With DFT (r2SCAN), we obtain for AuSnNb2S4 in P-3m1 an interband contribution to ε2 at 3 eV of 11 and an interband contribution to ε2 at 5 eV of 12.
Calculations on EuAmZrTiO6 in F-43m with r²SCAN+U yield an interband contribution to ε2 at 0.5 eV of 7.1, an interband contribution to ε2 at 0.75 eV of 5.8, an interband contribution to ε2 at 1 eV of 6.3, an interband contribution to ε2 at 1.25 eV of 6.7, an interband contribution to ε2 at 1.5 eV of 2.2 and an interband contribution to ε2 at 2 eV of 0.37.
Calculations on NiAuZn in Cm with DFT (r2SCAN) yield an interband contribution to ε2 at 3 eV of 14 and an interband contribution to ε2 at 5 eV of 6.5.
Calculations on Zr3Co2Si7 in P2/m with DFT (r2SCAN) yield an interband contribution to ε2 at 0.5 eV of 75, an interband contribution to ε2 at 0.75 eV of 53, an interband contribution to ε2 at 1 eV of 45, an interband contribution to ε2 at 1.25 eV of 38, an interband contribution to ε2 at 1.5 eV of 31 and an interband contribution to ε2 at 2 eV of 25.
With DFT (r2SCAN), we obtain for ScRu4B4 in I4_1/acd an interband contribution to ε2 at 3 eV of 19 and an interband contribution to ε2 at 5 eV of 9.7.
Calculations on FeCo4 in I4/m with DFT (r2SCAN) yield an interband contribution to ε2 at 3 eV of 19 and an interband contribution to ε2 at 5 eV of 4.4.
With DFT (r2SCAN), we obtain for ordered Hf0.5Zr0.5Si in Pmc2_1 an interband contribution to ε2 at 3 eV of 14 and an interband contribution to ε2 at 5 eV of 12.
Calculations on ordered Ba0.5Sr0.5GaSi in P6_3/mmc with DFT (r2SCAN) yield an interband contribution to ε2 at 3 eV of 11 and an interband contribution to ε2 at 5 eV of 6.7.